Calculated properties

crystal & system & functional & remark & result \\
\hline
HfB$_{2}$/CdTe (001) & - & r²SCAN with HSE06 band edges & this method failed a lab check: a barrier's change between two contacts on one III–V crystal; this method failed a lab check: a barrier's change between two nitrides or other such compounds on Si or Ge & electron Schottky barrier 0.18 eV; hole Schottky barrier 1.06 eV \\
OsAs$_{2}$ (101)/AuI (001) junction & - & r²SCAN+rVV10 with HSE06 band edges & - & valence band offset (OsAs$_{2}$ relative to AuI) 0.43 eV; conduction band offset (OsAs$_{2}$ relative to AuI) -0.42 eV \\
a-B$_{0.5}$Ti$_{0.5}$O$_{1.07}$N$_{0.46}$/4H-SiC interface & - & r²SCAN with hybrid band edges & a learned potential made the glass & hole injection barrier 1.052 eV \\
Fm-3m ErSb(100) on P-3m1 HfS2(0001) & - & r²SCAN+rVV10 with HSE06 band edges & this method failed a lab check: a barrier's change between two metals on one substrate; 4f levels left out & electron Schottky barrier 0.24 eV; hole Schottky barrier 1.61 eV \\
YPt$_{3}$ (111) grown on Ta$_{2}$O$_{5}$ (100) & - & r²SCAN+rVV10 & - & d$_{min}$ (film–substrate) 2.18 Å; interface dipole potential -1.01 eV \\
TaSb$_{2}$ (001) on top of AlInAs$_{2}$ (100) [zincblende (110)] & - & r²SCAN+rVV10 with HSE06 band edges & this method failed a lab check: a barrier's change between two metals on one substrate & electron Schottky barrier 0.79 eV; hole Schottky barrier 0.61 eV \\
Mo$_{x}$W$_{1-x}$S$_{2}$ (x = 0.5)/HfSeS van der Waals heterostructure & - & r²SCAN+rVV10 & - & E$_{bind}$ 15.79 meV/Å^2; interlayer separation 3.351 Å; interface dipole energy -0.021 eV \\
VN/GaN (0001) & - & r²SCAN with HSE06 band edges & this method failed its lab check & electron Schottky barrier 1.04 eV; hole Schottky barrier 2.12 eV \\
ThO$_{2}$ (111) (fluorite type)/In (101) interface & - & r²SCAN+rVV10 & this method failed a lab check: a work of adhesion's change between two substrates & interfacial cleavage energy 0.56 J m-2; min(W$_{sep}$, 2γ_metal) 0.56 J m-2; contact angle (CA) 85 deg \\
BP (110) (zinc blende type)/Ag (111) interface & - & r²SCAN+rVV10 with HSE06 band edges & - & electron Schottky barrier 1.26 eV \\
Al$_{x}$Ga$_{1-x}$P (x = 0.4375)–AlP heterointerface, (110) orientation, at the in-plane lattice constant of Al$_{0.5}$Ga$_{0.5}$P & - & HSE06 with spin–orbit coupling & - & conduction band offset (AlP relative to Al$_{0.4375}$Ga$_{0.5625}$P) -0.339 eV; valence band offset (Al$_{0.4375}$Ga$_{0.5625}$P relative to AlP) 0.335 eV; calculated band gap of Al$_{0.4375}$Ga$_{0.5625}$P 2.229 eV; calculated band gap of AlP 2.224 eV \\
Al$_{2}$O$_{3}$ (100) (β-gallia structure)/CuZn (110) interface & - & r²SCAN+rVV10 & this method failed a lab check: a work of adhesion's change between two substrates & interfacial cleavage energy 0.45 J m-2; min(W$_{sep}$, 2γ_metal) 0.45 J m-2; contact angle (CA) 136 deg \\
Cu (100) on top of cubic LaAlO$_{3}$ (100) & - & r²SCAN+rVV10 with HSE06 band edges & this method failed a lab check: a barrier's change between two metals on one substrate & electron Schottky barrier 1.60 eV; hole Schottky barrier 3.27 eV \\
In$_{x}$Ga$_{1-x}$As (x = 0.6875)–MgSe heterointerface, (110) orientation, at the in-plane lattice constant of InP & - & HSE06 with spin–orbit coupling & - & valence band offset (In$_{0.6875}$Ga$_{0.3125}$As relative to MgSe) 1.929 eV; calculated band gap of In$_{0.6875}$Ga$_{0.3125}$As 0.500 eV; calculated band gap of MgSe 3.533 eV \\
Ge substituting for Si at the NiSi(001)/Si(001) interface & 0.56×10¹⁴ per cm² & r2SCAN & the contact is strongly strained; an idealized interface; this method failed its lab check & segregation energy relative to bulk silicon -0.07 eV; segregation energy E$_{seg}$ from the NiSi interior -0.50 eV \\
Ta$_{5}$B$_{6}$/ZnO (10-10) & - & r2SCAN & - & interface energy 1.96 J m-2 \\
a-Lu$_{0.6}$B$_{0.4}$O$_{1.5}$/GaN interface & - & r²SCAN with hybrid band edges & a learned potential made the glass & hole injection barrier 0.965 eV \\
Tc$_{3}$Si–a-Al$_{2}$O$_{3}$ interface & - & r2SCAN & a learned potential made the glass & Φ$_{m}$,vac (separated metal slab) 4.255 eV; unrelaxed work of separation 1.551 J m-2 \\
crystalline Ti$_{3}$Ir–a-HfO$_{2}$ interface, with 7 O/nm² at the interface & - & r²SCAN with HSE06 band edges & a learned potential made the glass; doubtful & hole Schottky barrier 4.027 eV \\
HfN (100) grown on Nd (0001) & - & r²SCAN+rVV10 & - & work of separation (WoS) 2.22 J m-2; d$_{min}$ (film–substrate) 2.67 Å; work function difference (HfN minus Nd) -1.14 eV \\
Gd$_{5}$Si$_{3}$/Si (001), with S segregation & - & r2SCAN & - & interface energy -0.69 J m-2 \\
a-Y$_{0.6}$B$_{0.4}$O$_{1.5}$/4H-SiC interface & - & r²SCAN with hybrid band edges & a learned potential made the glass; this method failed a lab check: barrier for electrons & electron injection barrier 1.278 eV \\
AgInSe$_{2}$ (110)/ZnSnAs$_{2}$ (110) junction & - & HSE06 & not checked against measurements & valence band offset (AgInSe$_{2}$ relative to ZnSnAs$_{2}$) -0.59 eV; conduction band offset (AgInSe$_{2}$ relative to ZnSnAs$_{2}$) -0.36 eV \\
YB$_{4}$ (001) on top of Ca$_{4}$Sb$_{2}$O (001) & - & r²SCAN+rVV10 with HSE06 band edges & this method failed a lab check: a barrier's change between two metals on one substrate & electron Schottky barrier 1.72 eV; hole Schottky barrier -0.35 eV \\
P-6m2 TaN(10-10) on Fd-3m CoAl2O4(100) & - & r²SCAN+rVV10 & - & d$_{min}$ (film–substrate) 1.86 Å; interface dipole potential 1.40 eV \\
ZrO$_{2}$ (001) (tetragonal zirconia structure)/Mo (110) interface & - & r²SCAN+rVV10 & - & interface spacing 1.46 Å \\
BaSnO$_{3}$ (110) grown on GeS (001) & - & r²SCAN+rVV10 & - & work of separation (WoS) 0.66 J m-2; d$_{min}$ (film–substrate) 1.80 Å; interface dipole potential -0.11 eV \\
Zn impurity on the Ga site at the Pt(311)/GaN(10-10) interface & 2.02×10¹⁴ per cm² & r2SCAN & an idealized interface; this method failed its lab check on Si and Ge & substitutional impurity energy on the gallium site in the bulk region of GaN, referenced to the principal interface site 1.22 eV; energy change on moving the dopant from the main interface site to the Ga site in the sixth atomic layer on the GaN side 1.09 eV; ΔE vs. main interface site (Ga site, 3rd atomic layer of GaN) 0.73 eV; E(Ga site, 2nd GaN atomic layer) − E(main interface site) 0.42 eV; site energy w.r.t. the main interface site (substituting for Ga, 1st GaN atomic layer) 0.00 eV \\
amorphous Hf0.7Ta0.3O2.15 on GaN & - & r²SCAN with hybrid band edges & a learned potential made the glass; this method failed a lab check: barrier for electrons & electron injection barrier 1.465 eV \\
ZrC (100)/1L-h-BN junction & - & r²SCAN+rVV10 with HSE06 band edges & - & electron Schottky barrier 2.328 eV; hole Schottky barrier 3.293 eV \\
Ni$_{2}$Si/O-terminated diamond (110) & - & r2SCAN & - & interface energy -0.52 J m-2 \\
F-43m InSb(110) on P63mc CdSe(10-10) & - & r²SCAN+rVV10 & - & work of separation (WoS) 0.34 J m-2; d$_{min}$ (film–substrate) 2.67 Å; interface dipole potential -0.36 eV \\